Computed values

An O atom (bonded to 1 In, 1 Ga and 1 Zn; 3.44 Å from the defect) at an O vacancy (charge +2; the missing O was bonded to 1 Ga and 2 Zn; nearest metals Zn at 2.4 Å, Zn at 2.5 Å, Ga at 3.0 Å, Zn at 3.1 Å and Ga at 3.3 Å) in amorphous InGaZnO_x (In/Ga/Zn molar ratio 1/1/2) was studied in HSE06 on r²SCAN geometries (remark: such values missed their lab check; a learned potential made the glass), where its NQCC C_Q for ¹⁷O equals 6.24 MHz.

Within LAK on r²SCAN geometries, an O atom (bonded to 3 Ga; 3.32 Å from the defect) at an O vacancy (charge +2; the missing O was bonded to 3 Ga; nearest metals Ga at 1.7 Å, Ga at 2.0 Å, Ga at 2.8 Å, Ga at 3.3 Å and Ga at 3.3 Å) in Ga₂O₃ in the amorphous state (remark: such values missed their lab check; a learned potential made the glass; includes a lasting rearrangement of the glass) is found to have a NQCC C_Q for ¹⁷O of 4.97 MHz.

An O atom (bonded to 2 In and 1 Zn; to 3 In and 1 Zn without the defect; 3.35 Å from the defect) at interstitial H (charge -1; as a hydroxyl; nearest metals Ga at 2.4 Å, In at 2.6 Å, In at 2.7 Å, In at 2.7 Å and In at 3.2 Å) in amorphous InGaZnO_x (In/Ga/Zn molar ratio 10/1/1) was studied in r2SCAN (remark: such values missed their lab check; a learned potential made the glass; metals trap two of the electrons, and in HSE06 such forms are almost never as stable as charge +1; includes a lasting rearrangement of the glass), where its NQCC C_Q for ¹⁷O equals 4.81 MHz and its asymmetry parameter of the nuclear quadrupole interaction equals 0.80.

An O atom (bonded to 3 In; 3.75 Å from the defect) at an O vacancy holding one H (charge -1; as H on metal; the missing O was bonded to 2 In and 2 Zn; nearest metals Zn at 1.9 Å, In at 1.9 Å, Zn at 2.4 Å, In at 2.6 Å and Zn at 3.0 Å) in In-Zn-O in the amorphous phase (In:Zn at. ratio 1:2) was studied in LAK on r²SCAN geometries (remark: such values missed their lab check; a learned potential made the glass; it may ionize in a larger cell; metals trap two of the electrons, and in HSE06 such forms are almost never as stable as charge +1), where its NQCC C_Q for ¹⁷O equals 3.78 MHz.

An O atom (bonded to 3 In; 3.79 Å from the defect) at interstitial H (charge -1; as H on metal; nearest metals Zn at 1.6 Å, Zn at 1.8 Å, Zn at 2.9 Å, In at 2.9 Å and In at 3.1 Å) in amorphous In-Zn oxide (In:Zn = 2:1) was studied in HSE06 on r²SCAN geometries (remark: such values missed their lab check; a learned potential made the glass; usually not the lowest form at this charge), where its NQCC C_Q for ¹⁷O equals 2.78 MHz.

Within r²SCAN with semicore states, an O atom (bonded to 2 In and 2 Zn at 1.99 to 2.19 Å) in amorphous In-Ga-Zn oxide (In:Ga:Zn = 2:1:2) (defect-free, quenched sample 6) (remark: such values missed their lab check; a learned potential made the glass) is found to have a NQCC C_Q for ¹⁷O of 1.63 MHz.

Within LAK on r²SCAN geometries, an O atom (bonded to 2 Ga and 1 Zn at 1.85 to 2.07 Å) in amorphous InGaZnO_x (In/Ga/Zn molar ratio 3/2/1) (defect-free, quenched sample 5) (remark: such values missed their lab check; a learned potential made the glass) is found to have a NQCC C_Q for ¹⁷O of 5.29 MHz.

An O atom (bonded to 3 In at 2.06 to 2.11 Å) in In-Ga-O in the amorphous phase (In:Ga at. ratio 2:1) (defect-free, quenched sample 4) was studied in LAK on r²SCAN geometries (remark: such values missed their lab check; a learned potential made the glass), where its NQCC C_Q for ¹⁷O equals 1.86 MHz.

An O atom (bonded to 1 Ga and 3 Zn; 3.51 Å from the defect) at an O vacancy (charge 0; the missing O was bonded to 1 Ga and 2 Zn; nearest metals Ga at 1.5 Å, Zn at 1.5 Å, Zn at 2.1 Å, Ga at 3.2 Å and Zn at 3.4 Å) in Ga-Zn-O in the amorphous phase (Ga:Zn at. ratio 1:2) was studied in r2SCAN (remark: such values missed their lab check; a learned potential made the glass), where its NQCC C_Q for ¹⁷O equals -2.44 MHz and its asymmetry parameter of the nuclear quadrupole interaction equals 0.40.

Within HSE06 on r²SCAN geometries, an O atom (bonded to 1 In and 3 Zn; 2.76 Å from the defect) at an O vacancy (charge 0; the missing O was bonded to 3 In and 2 Zn; nearest metals In at 1.5 Å, In at 2.3 Å, In at 2.4 Å, Zn at 2.4 Å and Zn at 2.5 Å) in amorphous InGaZnO_x (In/Ga/Zn molar ratio 4/1/1) (remark: such values missed their lab check; a learned potential made the glass) is found to have a NQCC C_Q for ¹⁷O of 2.54 MHz.

Within LAK on r²SCAN geometries, an O atom (bonded to 2 In and 2 Zn; 3.39 Å from the defect) at an O vacancy holding one H (charge -1; as H on metal; the missing O was bonded to 1 In and 2 Zn; nearest metals Zn at 1.7 Å, In at 1.9 Å, Zn at 2.0 Å, Zn at 3.1 Å and Zn at 3.4 Å) in amorphous In-Zn oxide (In:Zn = 1:1) (remark: such values missed their lab check; a learned potential made the glass; it may ionize in a larger cell; metals trap two of the electrons, and in HSE06 such forms are almost never as stable as charge +1) is found to have a NQCC C_Q for ¹⁷O of -1.24 MHz.

An O atom (bonded to 5 Zn; 3.15 Å from the defect) at an O vacancy with one H 2.1 Å away (charge -1; as H on metal; the missing O was bonded to 1 Ga and 2 Zn; the metals nearest to the vacant site are Ga at 1.4 Å, Zn at 1.7 Å, Zn at 1.7 Å, Zn at 2.9 Å and Ga at 3.2 Å) in Ga-Zn-O in the amorphous phase (Ga:Zn at. ratio 1:5) was studied in HSE06 on r²SCAN geometries (remark: such values missed their lab check; a learned potential made the glass; metals trap two of the electrons, and in HSE06 such forms are almost never as stable as charge +1), where its NQCC C_Q for ¹⁷O equals -1.10 MHz.